Simulation summary

gaseous TaOCl⁻, doublet, anion of: chlorooxotantalum / PBE0-D3(BJ)//ωB97X-D3(BJ) / quartet–doublet electronic energy gap (EQ − ED): 0.17 eV
gas-phase dissociation NbEtF4 → NbEtF3 + F / PBE0-D3(BJ)//ωB97X-D3(BJ) (remark: not checked against measurements) / dissociation energy at 0 K: 5.24 eV
nickel monosilicide in Pnma, orthorhombic, P randomly substituted for Si, 24% of Si sites, equivalent to 12.0 per 100 total lattice sites / PBEsol / root mean square deviation (RMSD) of atomic positions from the lattice sites: 0.05 Å / largest principal strain against the perfect crystal at equal volume (in any cell, uncertain by up to 2 points): 1.2 %
gaseous Nb(NtBu)H, name: (tert-butylimido)hydridoniobium / binary-encounter-Bethe (BEB) theory on Hartree-Fock orbitals with an ωB97M-V threshold (remark: not checked against measurements; Hartree-Fock's electronic state may differ from DFT's) / electron-impact ionization rate constant (Maxwellian EEDF, Te = 2 eV): 1.2e-15 m³/s / electron-impact ionization rate constant (Maxwellian EEDF, Te = 3 eV): 6.4e-15 m³/s / electron-impact ionization rate constant (Maxwellian EEDF, Te = 5 eV): 3.3e-14 m³/s / electron-impact ionization rate constant (Maxwellian EEDF, Te = 10 eV): 1.5e-13 m³/s
amorphous In-Ga-Zn-O (In:Ga:Zn = 1:3:6), Zn atom (neighbours O at 1.88, 1.91, 1.95 and 2.32 Å; nearest metal Ga at 2.95 Å; 4.86 Å from the defect) at an O vacancy holding one H (charge 0; as H on metal; the missing O was bonded to 1 Ga and 3 Zn; nearest metals Ga at 1.8 Å, Zn at 2.0 Å, Zn at 2.0 Å, Zn at 2.6 Å and In at 3.3 Å) / LAK on r²SCAN geometries (remark: a learned potential made the glass; this form is never the stable one in HSE06) / integrated s spin density within the atom's PAW sphere: 0.002 electrons / p component of the local spin magnetization in the PAW sphere: 0.002 electrons / on-site d spin population (PAW sphere): 0.000 electrons
the reaction CH3CCH3* → CH3CCH2* + H* on Co/Si-terminated CoSi(100) / RPBE//rev-vdW-DF2 / barrier height from the adsorbed reactant to the transition state: 0.28 eV
gas-phase ion-pair formation e⁻ + Al(iBu)Cl2 → AlCl2⁻ + iBu⁺ (rearranged) + e⁻ / CCSD(T)//ωB97X-D3(BJ) (remark: not checked against measurements) / 0 K thermochemical threshold energy: 7.68 eV
gas-phase reaction Hf(NHMe)4 → Hf(NHMe)3 + NHMe / CCSD(T)//PBE0-D3(BJ) (remark: not checked against measurements) / bond dissociation enthalpy at 298 K: 410.5 kJ mol⁻¹
indium cluster (n = 5) on a bare monoclinic-phase HfO₂(-111) substrate, prior to any reaction with the substrate / rev-vdW-DF2 (remark: the same calculation in r2SCAN+rVV10 missed its lab check; a larger cell may hold a lower, longer shape; the flat form isn't level) / energy of the heaped or upright form less the flat-lying form: 0.33 eV
the aqueous cleavage of the Ga-N bond of Ga(OH)2(H2O)-NH2 (a cluster model of GaN) by HBr, 3 further explicit waters, etchant at 1 mol/L, its parts already together, a path on which the metal first binds the new group / B3LYP-D4/C-PCM (remark: this method missed its lab check; the metal has fewer neighbors than in many solids, so may react far more easily than its film; the metal may hold too few waters; ωB97M-V's barriers on metals are below measured ones) / rise in G at 25 °C evaluated between the same two points as the ωB97M-V barrier: 46.7 kJ mol⁻¹
H-covered 4H-SiC(000-1) with bilayer steps, reaction CH4(g) + H* → CH3* + H2(g) (exchange with a surface group; the two bonds swap partners) at a surface Si atom at a step's edge, 2.62 nm² cell / transition-state theory on ωB97M-V//r²SCAN+rVV10 with a CCSD(T) cluster correction (remark: not checked against measurements) / common logarithm of the barrier-crossing frequency per free site, in s⁻¹, from the gas at 1 Torr and 1100 °C: -9.6 / common logarithm of the barrier-crossing frequency per free site, in s⁻¹, from the gas at 1 Torr and 1350 °C: -7.5 / common logarithm of the barrier-crossing frequency per free site, in s⁻¹, from the gas at 1 Torr and 1600 °C: -5.8
single pseudomorphic atomic layer of Ni on Cu(100) / PBEsol (remark: the added element's arrangement is assumed) / work function: 5.02 eV
Mo((CH3)3CN) adsorbed on Mo/Si-terminated tetragonal MoSi2(110) / rev-vdW-DF2 / minimum adsorbate–surface Mo–Si distance: 2.35 Å / shortest Mo(adsorbate)–Mo(surface) bond length: 2.85 Å / minimum adsorbate–surface N–Mo distance: 2.02 Å / d(Mo–C) in the adsorbate: 2.69 Å / d_max(C-C) within the adsorbate: 1.54 Å / d(Mo–N) in the adsorbate: 1.91 Å
gaseous SnMe2(SiCl3), name: dimethyl(trichlorosilyl)tin / ωB97M-V//ωB97X-D3(BJ) (remark: not checked against measurements) / adiabatic electron affinity: 2.63 eV
gas-phase ion-pair formation e⁻ + SiMe2(OtBu) → SiMe2⁻ + OtBu⁺ (rearranged) + e⁻ / PBE0-D3(BJ)//ωB97X-D3(BJ) (remark: not checked against measurements) / 0 K thermochemical threshold energy: 9.18 eV
SnF₄ bulk in I4/mmm, etch reaction SnF4(s) + 2 HCl(g) → SnF2Cl2(g) + 2 HF(g) / r²SCAN+rVV10 / energy of the overall reaction per atom removed: 1.34 eV